Simulation summary

| Crystal | System | Method | Remark | Binding energy relative to 2 separated F interstitials 5.7 Å deep in amorphous HfO$_2$ (positive for binding), with the Fermi level at the a-In$_3$GaZn$_2$O$_8$ VBM [eV] | E$_b$ (positive = bound) vs. 2 isolated interstitial F atoms 5.7 Å into a-HfO$_2$, E$_F$ at midgap of a-In$_3$GaZn$_2$O$_8$ [eV] | Energy gained by binding 2 separate interstitial F atoms from 5.7 Å into a-HfO$_2$ (positive if bound), E$_F$ at the bottom of the a-In$_3$GaZn$_2$O$_8$ conduction band [eV] |
|---|---|---|---|---|---|---|
| O vacancy decorated with 2 F atoms near the amorphous HfO$_2$/amorphous In$_3$GaZn$_2$O$_8$ interface | depth in a-HfO$_2$ = 0.0 Å, relative to interface 2 | r2SCAN | one site in one model; includes a wider rearrangement of the stack; a lower structure may be missing; not checked against measurements | 0.15 | 1.29 | 1.29 |